{"formula": "ferroelectric orthorhombic HfO2", "case": "F_O-Zr_Hf pair, charge 0, spin 1/2, on the O site with 3 Hf at a mean 2.10 Å, about C1 symmetry, nucleus: Hf with 7 O at 2.06 to 2.25 Å, 3.22 Å from the atom with the most spin", "xc": "HSE", "remark": "hardly checked against measurements for such a metal; the electron may be partly the host's own; the isotropic part lacks core polarization", "hafnium-177 hyperfine interaction tensor eigenvalue closest to zero [MHz]": -3.46, "¹⁷⁷Hf HFC principal value Aii (second largest in magnitude) [MHz]": -12.0, "principal component of A(¹⁷⁷Hf) with the largest absolute value [MHz]": -14.6}